First-principles data

r2SCAN on HSE06 geometries run on monoclinic hafnium oxide [P21/c], complex of oxygen-site carbon and hafnium-site yttrium, charge +2, spin 1/2, on the O site with 3 Hf at a mean 2.08 Å, about C1 symmetry, nucleus: Hf with 7 O at 2.09 to 2.20 Å, 2.92 Å from the atom with the most spin (remark: the isotropic part lacks core polarization) finished: isotropic component of the ¹⁷⁷Hf hyperfine tensor = 20.2 MHz, ¹⁷⁷Hf dipolar HFC A_dip (A∥ = A_iso + 2A_dip) = 2.04 MHz